Computed values

r2SCAN on r2SCAN+rVV10 geometries gives the reaction P-O + H2O → P-OH + H-O of one molecule with one P-O bond in phosphosilicate glass with one P to eight Si (modelled as Si32P4O74) (at the bond with the lowest transition state found) (remark: barely checked against measurements; the glass is a bond-switching model; probably about 0.2 eV too low, to judge by coupled cluster on molecules; a higher saddle may lie on the way; the H passes by way of another atom) an activation barrier (from the molecule's lowest state beside the bond) of 1.28 eV. optB88-vdW//rev-vdW-DF2 gives the reaction Ni(iPr-dad)2(g) + AlI3(g) → NiAl(s) + 6 C2H2(g) + 4 HCN(g) + 13/2 H2(g) + 3 HI(g) (iPr-dad: 1,4-diisopropyl-1,4-diazabutadiene) (remark: this method missed its lab check, putting depositions too far uphill) an electronic reaction energy of 25.20 eV, a reaction free energy with each gas at 1 bar (200 °C) of 9.99 eV, a reaction free energy with each gas at 1 bar (300 °C) of 7.38 eV and a reaction free energy with each gas at 1 bar (400 °C) of 4.75 eV. HSE06 (partly with r2SCAN force constants) + T-matrix and Boltzmann transport predicts that hydrogen replacing oxygen (HO) in B1 magnesium monoxide (q = +1, n_def = 1 × 10²⁰ cm⁻³, no scattering by free carriers) (remark: the same calculation in r2SCAN missed its lab check on dopants that give free carriers; the defect's scattering is probably a little low) has a mean phonon-defect scattering rate (2 THz) of 0.38 ns⁻¹, a mean phonon-defect scattering rate (3 THz) of 1.9 ns⁻¹, a mean phonon-defect scattering rate (4 THz) of 5.2 ns⁻¹, a mean phonon-defect scattering rate (6 THz) of 18 ns⁻¹, a mean phonon-defect scattering rate (8 THz) of 55 ns⁻¹ and a mean phonon-defect scattering rate (12 THz) of 97 ns⁻¹. r2SCAN+rVV10 predicts that the reaction HCl(g) → Cl(surface) + 1/2 H2(g) on initially bare cubic TaN(100), after adsorbing 10.4 Cl per nm² (0.77 nm² cell) (remark: not checked against measurements; a rebuilt layer, which a real surface needn't reach; r2SCAN+rVV10's magnetism here may be an artefact; the slab may be too thin; the starting surface has a lower form) has a mean reaction energy (from zero up to this coverage) of -1.66 eV. HSE06 (partly with r2SCAN force constants) + T-matrix and Boltzmann transport gives Ge on C's site in C (Fd-3m) (neutral, 1e20 defects/cm³) (remark: the same calculation in r2SCAN missed its lab check) a mean phonon-defect scattering rate from the mass change alone (4 THz) of 1.4 ns⁻¹, a mean phonon-defect scattering rate from the mass change alone (6 THz) of 12 ns⁻¹, a mean phonon-defect scattering rate from the mass change alone (8 THz) of 110 ns⁻¹, a mean phonon-defect scattering rate from the mass change alone (12 THz) of 260 ns⁻¹, a mean phonon-defect scattering rate from the mass change alone (16 THz) of 78 ns⁻¹ and a mean phonon-defect scattering rate from the mass change alone (24 THz) of 74 ns⁻¹. r2SCAN predicts that Al interstitial in carbon-doped oxide (SiCOH) with CH3:Si = 2:3 (EF at midgap) (remark: not checked against measurements; the glass is a bond-switching model) has a most stable charge state of 1 e. r2SCAN predicts that interstitial H in amorphous In-Ga-Zn oxide (In:Ga:Zn = 2:1:2) (charge -1, with H bonded to Zn at 1.54 Å, Zn at 1.94 Å, and 2.48 Å from the nearest O) (remark: a learned potential made the glass; this method's wavenumbers just missed their lab check) has a highest harmonic wavenumber of H of 1864 cm-1 and a Bader charge of H of -0.41 e. r2SCAN + harmonic transition-state theory predicts that an O vacancy near the interface of amorphous HfO2 on amorphous InGaZnO4 (1.5 Å into the amorphous HfO2 from interface 2, total charge 0, reaction: the O vacancy + H2 → 2 H on its cations) (remark: one path at one site in one model; the reactants have a lower arrangement; only H's modes are counted; no tunnelling; not checked against measurements) has a kinetic isotope effect on the forward rate, hydrogen over deuterium (at 125 °C) of 3.3 and a kinetic isotope effect on the forward rate, hydrogen over deuterium (at 400 °C) of 2.4. ωB97X-D3(BJ) predicts that the product complex of the gas-phase ligand exchange Sc(N(CH3)2)3 + AlH3 → ScH(N(CH3)2)2 + AlH2(N(CH3)2) (singlet state) has an entropy at 298 K and 1 bar relative to the separated reactants of -171.5 J/(mol K), a N-Al distance (additional bond between the two reactants) of 1.94 Å, a N-Al Mayer bond order (additional bond between the two reactants) of 0.64 and a total Hirshfeld charge on the first reactant's atoms of 0.26 e. rev-vdW-DF2 gives CCHCHCHCHC adsorbed on Ir(111) (remark: this method missed its lab check) a formation energy (against CH4(g) and H2(g)) of 5.30 eV. r2SCAN+rVV10 gives the reaction [C4H12NSi]* + Mo(MeCp)(CO)2(NO) → [C4H12NSi]Mo(MeCp)(CO)(NO)* + CO (Mo(MeCp)(CO)2(NO) = dicarbonyl(methylcyclopentadienyl)(nitrosyl)molybdenum) at a full inhibitor layer of bis(dimethylamino)dimethylsilane (bound by SiMe2(NMe2)2 + H* → SiC4H12N* + C2H7N; 1.8 per nm²) on OH-terminated amorphous Al2O3 (7.2 OH nm⁻²) (surface cell area 1.11 nm²) (remark: not checked against measurements; an unconfirmed saddle; one patch of a glass that a learned potential made; the slab has a lower form) a transition-state energy (relative to the separated reactants) of 1.34 eV and an activation barrier (from the adsorbed state) of 1.98 eV. r2SCAN+rVV10 on rescaled rev-vdW-DF2 geometries gives inward diffusion of O at the Rh(110) surface (1.6 O atoms/nm², from its most stable site up to 2.15 Å deep to that 2.15 to 4.3 Å deep) an overall barrier (without zero-point energy) of 1.35 eV.